First-principles data

compound & symmetry & system & functional & remark & result \\
\hline
interstitial O in a-InGaZnO$_4$ at a reduced density of 5.53 g/cm³ & - & at a site where it rests at charge 0 as a peroxide ion, with O bonded to Zn at 1.89 Å, In at 2.10 Å, and O bonded to Ga at 1.88 Å, Zn at 2.13 Å & HISS & a learned potential made the glass; not checked against measurements, and a related check on crystals missed; a single hole may be bound too weakly; one site in one model & (0/-) charge transition level below the CBM 0.96 eV; (-/2-) charge transition level below the CBM 1.89 eV; (-/2-) charge transition level above the VBM 1.41 eV \\
interstitial F at the Σ3 (112)[1-10] symmetric tilt grain boundary in fluorite CoSi2 & - & 0.96 solute atoms per nm² & RPBE & not checked against measurements & lowest segregation energy relative to the same kind of site in bulk CoSi$_2$ (negative if bound) -1.31 eV \\
a-In–Ga–Zn–O with cation ratio In:Ga:Zn = 5:1:3 & - & Zn atom (bonded to 5 O; to 4 O without the defect; 2.87 Å from the defect) at an O vacancy with one H 3.8 Å away (charge -1; as H on metal; the missing O was bonded to 1 Ga and 2 Zn; the metals nearest to the vacant site are In at 1.6 Å, In at 1.8 Å, Zn at 1.9 Å, Zn at 3.5 Å and In at 3.6 Å) & HSE06 on r²SCAN geometries & such values missed their lab check; a learned potential made the glass; it may ionize in a larger cell; metals trap two of the electrons, and in HSE06 such forms are almost never as stable as charge +1 & ⁶⁷Zn C_Q 17.6 MHz \\
(101) surface of α-cristobalite SiO$_2$ bearing 2.4 trimethylsiloxy and 2.4 OH groups per nm² & - & etch step (*O)Si(CH3)3 + HF(g) + H2O(g) → (*O)SiF(CH3)2 + CH4(g) + H2O(g) (HF replacing CH3, with H2O as the proton's relay), 1.63 nm² cell & ωB97M-V//r²SCAN+rVV10 & not checked against measurements & total binding energy of the two co-adsorbed molecules before reaction (negative if bound) -1.33 eV; ΔE (separated reactants → separated products) -1.88 eV; reaction energy before product desorption, relative to the separated reactants -2.32 eV; total desorption energy of both gaseous products 0.44 eV \\
Ru(10$\bar{1}$0) at a terrace loading of 9.8 O/nm² & - & etch step *RuO + *O → RuO2(g) (the Ru is an adatom, and takes O from the terrace), 0.92 nm² cell & r²SCAN+rVV10 & not checked against measurements; another form of the site takes a further ligand with no barrier; r2SCAN+rVV10's magnetism here may be an artefact & E$_{act}$ 0.29 eV; energy barrier of the back reaction from the adsorbed products 0.28 eV \\
polar orthorhombic (Pca21) Hf0.25Zr0.75O2 with Si on 6.25% of the cation sites & - & stress-free, one quasi-random Zr23Hf7Si2O64 cell, uniform polarization reversal through the tetragonal structure & DFT-LDA & the same calculation in r2SCAN+rVV10 missed its lab check; a more distorted form of the stress-free polar phase is lower; real films switch at far lower fields & intrinsic coercive field from the maximum slope of the switching path, forward 13.2 MV/cm; backward-switching intrinsic E$_c$, from the steepest gradient of the energy–polarization path 11.1 MV/cm \\
HfZrO$_4$ & #7 & Ga$_{\mathrm{Hf}}$-C$_{\mathrm{O}}$, polar orthorhombic phase, Hf and Zr in alternate (001) planes, charge 0, spin 1/2, on the O site with 2 Hf and 1 Zr at a mean 2.11 Å, about C1 symmetry, nucleus: O with 1 C at 1.44 Å, 1 Hf at 2.11 Å and 2 Zr at 2.24 to 2.83 Å, 1.44 Å from the atom with the most spin & r²SCAN on HSE06 geometries & this charge is never the stable one & C$_Q$(¹⁷O) -7.40 MHz; Voronoi spin population of the atom 0.072 electrons \\
W$_2$C & #162 & point defect Sc$_{\mathrm{W}}$ & r2SCAN meta-GGA & - & QTAIM atomic charge q(Sc) 1.55 e; atomic magnetic moment of scandium 0 Bohr magnetons; relaxation volume ΔV$_{rel}$ 3.0 Å^3; minimum Sc-C distance 2.16 Å \\
C & Fd-3m & Ge on C's site next to interstitial C, in its lowest form at each charge & HSE06 hybrid DFT & the spin is unsure & (+/0) charge transition level above the VBM 0.93 eV; pressure coefficient of the (+1/0) charge transition level with respect to the valence band edge 1 meV/GPa; pressure coefficient of the (+1/0) transition level relative to the conduction band, as depth below the CBM 4 meV/GPa \\
Si(110), with one H on each top Si atom & - & etch step H2O2(g) → H2O (near the surface, with no covalent bond to it) + O (on the site's own Si and its neighbour Si), with the surface's Si-Si (the named bond) parted (the first reaction of H2O2 near the Si-Si chain bond of (*Si)(*SiH)Si(OH)2; once the site has reacted with 1 H2O), 1.25 nm² cell & r²SCAN+rVV10 & - & TS bond distance of the O–O bond cleaved in the reaction 1.68 Å; ν$_{imag}$(TS) (lower bound) 333 1/cm \\
(CH$_3$)$_3$CNH$_2$ adsorbed on the Rh(111) surface with 1.9 preadsorbed EtCp ligands per nm² & - & 1.57 nm² cell & RPBE//rev-vdW-DF2 & the same calculation in rev-vdW-DF2 missed its lab check on clean surfaces & binding energy to the surface (negative if bound) -0.18 eV \\
first intermediate in the aqueous cleavage of the Si-O bond of Si(OSiH$_3$)$_2$F-OSiH$_3$ (a cluster model of SiO$_2$) by acid hydrolysis with H$_3$O⁺ & - & 3 further explicit waters, etchant at 1 mol/L, associative path; at this point: adduct & B3LYP-D4/C-PCM & - & interatomic distance r(Si-O) for the bond to the departing group 1.635 Å \\